- La-Al-Hf-O-N glass (cation ratio La:Al:Hf = 47:28:25, N/(N+O) = 0.44): DFT-r2SCAN (remark: a learned potential made the glass) static dielectric constant ε0 21.9
- TaNbTiOx glass (Ta:Nb:Ti = 40:30:30): DFT-r2SCAN (remark: a learned potential made the glass) static dielectric constant ε0 22.4
- amorphous P13As7Se80: DFT-r2SCAN (remark: a learned potential made the glass) static dielectric constant ε0 9.52
- amorphous Hf oxynitride with 49% N: DFT-r2SCAN (remark: a learned potential made the glass) static dielectric constant ε0 28.5
- Si-Al-O-N glass (cation ratio Si:Al = 68:32, N/(N+O) = 0.25): DFT-r2SCAN (remark: a learned potential made the glass) static dielectric constant ε0 6.42
- amorphous Ga17Ge10Te43Se30: DFT-r2SCAN (remark: a learned potential made the glass) static dielectric constant ε0 16.0
- AlHfWNbOx glass (Al:Hf:W:Nb = 27:26:24:23): DFT-r2SCAN (remark: a learned potential made the glass) static dielectric constant ε0 11.7
- Sn-In-O glass (cation ratio Sn:In = 60:40): DFT-r2SCAN (remark: a learned potential made the glass) static dielectric constant ε0 14.8
- LaZrHfTiOx glass (La:Zr:Hf:Ti = 50:21:18:11): DFT-r2SCAN (remark: a learned potential made the glass) static dielectric constant ε0 23.1
- amorphous Sn42In27Si25Ga6 oxide: DFT-r2SCAN (remark: a learned potential made the glass) static dielectric constant ε0 11.9
- HfAlLaOx glass (Hf:Al:La = 37:33:30): DFT-r2SCAN (remark: a learned potential made the glass) static dielectric constant ε0 17.9
- HfAlTiOx glass (Hf:Al:Ti = 58:27:15): DFT-r2SCAN (remark: a learned potential made the glass) static dielectric constant ε0 17.9
- amorphous Ta67W33 oxide: DFT-r2SCAN (remark: a learned potential made the glass) static dielectric constant ε0 17.3
- Si-Ca-O-N glass (cation ratio Si:Ca = 51:49, N/(N+O) = 0.17): DFT-r2SCAN (remark: a learned potential made the glass) static dielectric constant ε0 10.3
- Ge–As–Se glass (13 at.% Ge, 39 at.% As and 48 at.% Se): DFT-r2SCAN (remark: a learned potential made the glass) static dielectric constant ε0 10.4
- Si-Al-B-O-N glass (cation ratio Si:Al:B = 58:33:9, N/(N+O) = 0.45): DFT-r2SCAN (remark: a learned potential made the glass) static dielectric constant ε0 7.87
- TiHfAlOx glass (Ti:Hf:Al = 63:26:11): DFT-r2SCAN (remark: a learned potential made the glass) static dielectric constant ε0 22.6
- LaSiAlOx glass (La:Si:Al = 37:33:30): DFT-r2SCAN (remark: a learned potential made the glass) static dielectric constant ε0 12.1
- amorphous In55Sn28Zn17 oxide: DFT-r2SCAN (remark: a learned potential made the glass) static dielectric constant ε0 15.2
- zirconium strontium oxide glass (Sr/(Zr+Sr) = 0.11): DFT-r2SCAN (remark: a learned potential made the glass) static dielectric constant ε0 22.9
- zinc gallium oxide glass (Ga/(Zn+Ga) = 0.2): DFT-r2SCAN (remark: a learned potential made the glass) static dielectric constant ε0 11.8
- amorphous Ge35Se36Te29: DFT-r2SCAN (remark: a learned potential made the glass) static dielectric constant ε0 16.3
- AlSiTaOx glass (Al:Si:Ta = 61:26:13): DFT-r2SCAN (remark: a learned potential made the glass) static dielectric constant ε0 7.76
- amorphous Al60La29Si11 oxide: DFT-r2SCAN (remark: a learned potential made the glass) static dielectric constant ε0 11.7